DFT results

Compound	System	Method	Q_Bader(Er), q = -2 [e]	Q_Bader(Er), q = -3 [e]
2H-tungsten(IV) selenide	tungsten-site erbium	r2SCAN+rVV10	1.57	1.55